Simulation summary

## Ba2ZrTiO6 (P4/mmm), -1% uniaxial strain along [110]
rigid-ion Morse (force field) results
E(ε) − E(0): 1.083 meV/atom
uniaxial stress (+ tensile, − compressive): -2.514 GPa

## TiSnS$_4$, freestanding sheet, +2% equibiaxial in-plane strain
MACE-MPA-0 (machine-learned potential) results
E(ε) − E(0): 7.313 meV/atom
mean in-plane stress (σ$_{xx}$ + σ$_{yy}$)/2 (negative in compression): 1.500 N/m

## TaWAl$_{10}$ (P312), uniaxial strain ∥ [11$\bar{2}$0]: +2.4%
r²SCAN results
E(ε) − E(0): 5.833 meV/atom
uniaxial stress (+ tensile, − compressive): 4.891 GPa

## SrHfO3 (Imma), +3% biaxial strain in the (001) plane
PBE results
E(ε) − E(0): 20.78 meV/atom
mean in-plane stress (negative in compression): 7.721 GPa

## Sn2SSe (R-3m), -1% biaxial strain in the (10-10) plane
TPSS results
E(ε) − E(0): 1.375 meV/atom
mean in-plane stress (negative in compression): -0.840 GPa

## Sn$_2$PtS$_2$Se$_4$, freestanding sheet, +1.6% equibiaxial in-plane strain
PBE results
E(ε) − E(0): 5.431 meV/atom
mean in-plane stress (σ$_{xx}$ + σ$_{yy}$)/2 (negative in compression): 1.271 N/m

## HfTi$_2$O$_6$ (C2), [010]–[100] shear strain: +4.5%
PBEsol results
E(ε) − E(0): 2.272 meV/atom
shearing stress: 0.775 GPa

## BYNO (Fm$\bar{3}$m), [110]–[001] shear strain: +3.6%
PBEsol results
E(ε) − E(0): 3.959 meV/atom
shearing stress: 2.369 GPa

## gold, [001] axis strained by +1.6%, remaining dimensions unchanged
PET-OMat-S (machine-learned potential) results
E(ε) − E(0): 1.891 meV/atom
uniaxial stress (+ tensile, − compressive): 2.078 GPa

## ordered Si$_{0.5}$Ge$_{0.25}$Sn$_{0.25}$ (R3m), [1$\bar{1}$00] axis strained by +2.4%, remaining dimensions unchanged
rSCAN results
E(ε) − E(0): 5.806 meV/atom
uniaxial stress (+ tensile, − compressive): 3.113 GPa

## Fe$_2$Ni$_3$ (P$\bar{3}$m1), (0001) biaxial strain, ε = -1.5%
EAM (force field) results
E(ε) − E(0): 6.279 meV/atom
mean in-plane stress (negative in compression): -6.363 GPa

## Sn$_2$GeTe$_3$ (P$\bar{3}$m1), [0001] axis strained by +2%, remaining dimensions unchanged
PBEsol results
remark: doubtful
E(ε) − E(0): 2.890 meV/atom

## PbCl2 (Fm-3m), -3% uniaxial strain along [110]
PBE results
E(ε) − E(0): 2.004 meV/atom
uniaxial stress (+ tensile, − compressive): -0.687 GPa

## polar orthorhombic zirconium oxide, (001) biaxial strain, ε = -1%
rigid-ion Morse (force field) results
E(ε) − E(0): 4.502 meV/atom
mean in-plane stress (negative in compression): -6.396 GPa

## ScAlO3 (R32), -1.5% biaxial strain in the (10-10) plane
PBE results
E(ε) − E(0): 5.338 meV/atom
mean in-plane stress (negative in compression): -5.426 GPa

## Cu6AlGe (Pmm2), +1% biaxial strain in the (100) plane
SevenNet-l3i5 (machine-learned potential) results
E(ε) − E(0): 1.227 meV/atom
mean in-plane stress (negative in compression): 1.541 GPa

## Zn2SnO4 (Pbam), +1% biaxial strain in the (001) plane, other dimensions held
PBE results
E(ε) − E(0): 2.053 meV/atom
mean in-plane stress (negative in compression): 3.026 GPa

## β-MoSi2 (P6222), +0.8% uniaxial strain along [1-100]
PET-OMAD-S (machine-learned potential) results
E(ε) − E(0): 0.876 meV/atom
uniaxial stress (+ tensile, − compressive): 2.608 GPa

## CoPtNi$_3$Al$_3$ (Pm), [001]–[010] shear strain: +6.75%
SevenNet-0 (machine-learned potential) results
E(ε) − E(0): 12.66 meV/atom
shearing stress: 4.942 GPa

## zinc germanium nitride (R3m), under biaxial strain of +1.6% in the (0001) plane, other dimensions fixed
PW91 results
E(ε) − E(0): 6.760 meV/atom
mean in-plane stress (negative in compression): 5.369 GPa

## Fe$_3$Ni$_3$Si$_2$ (Pmmm), (100) biaxial strain, ε = -2%
MACE-MPA-0 (machine-learned potential) results
E(ε) − E(0): 3.453 meV/atom
mean in-plane stress (negative in compression): -2.546 GPa

## GeSnO4 (P21/c), -0.8% biaxial strain in the (001) plane
PET-MAD-S 1.6 (machine-learned potential) results
E(ε) − E(0): 1.586 meV/atom
mean in-plane stress (negative in compression): -3.035 GPa

## indium(III) nitride, (10$\bar{1}$0) biaxial strain, ε = -2.25%
PET-MAD-S 1.6+D3(BJ) (machine-learned potential) results
E(ε) − E(0): 10.37 meV/atom
mean in-plane stress (negative in compression): -4.907 GPa

## Sb$_2$Se$_2$Te (R$\bar{3}$m), under biaxial strain of +3% in the (0001) plane, other dimensions fixed
LDA results
E(ε) − E(0): 16.91 meV/atom
mean in-plane stress (negative in compression): 3.217 GPa

## CuAu-I ordered In$_{0.5}$Ga$_{0.5}$As, [110] axis strained by +3%, remaining dimensions unchanged
PET-MAD-S 1.6 (machine-learned potential) results
E(ε) − E(0): 6.248 meV/atom
uniaxial stress (+ tensile, − compressive): 2.546 GPa

## AlCNi$_3$ (Pm$\bar{3}$m), [110] axis strained by +4.5%, remaining dimensions unchanged
PET-OMAD-S (machine-learned potential) results
E(ε) − E(0): 18.46 meV/atom
uniaxial stress (+ tensile, − compressive): 11.91 GPa

## HfZr$_2$S$_6$ (P$\bar{3}$m1), under biaxial strain of -4.5% in the (0001) plane, other dimensions fixed
PET-OMat-S+D3(BJ) (machine-learned potential) results
E(ε) − E(0): 80.88 meV/atom
mean in-plane stress (negative in compression): -17.60 GPa

## SnSSe, freestanding sheet, in-plane uniaxial ε = +1.5%, ⊥ shortest lattice translation, other dimensions kept constant
vdW-DF2 results
E(ε) − E(0): 1.629 meV/atom
uniaxial stress as force per unit width (positive for tension): 0.740 N/m

## reidite (ZrSiO4) (I41/a), -1% biaxial strain in the (001) plane
rigid-ion Morse (force field) results
E(ε) − E(0): 3.916 meV/atom
mean in-plane stress (negative in compression): -6.429 GPa

## RuCo$_2$NiSi$_8$ (Cm), [010]–[001] shear strain: +0.75%
MACE-MPA-0 (machine-learned potential) results
E(ε) − E(0): 0.128 meV/atom
shearing stress: 0.404 GPa

## ordered In$_{0.25}$Ga$_{0.75}$Se$_{0.5}$S$_{0.5}$ (P3m1), uniaxial strain ∥ [1$\bar{1}$00]: -1.5%
r2SCAN+D4 results
E(ε) − E(0): 1.585 meV/atom
uniaxial stress (+ tensile, − compressive): -1.389 GPa

## Ir$_3$Ni$_5$Ge$_2$Si$_6$ (Pm), (001) biaxial strain, ε = +1%
PET-OMat-S (machine-learned potential) results
E(ε) − E(0): 2.029 meV/atom
mean in-plane stress (negative in compression): 2.358 GPa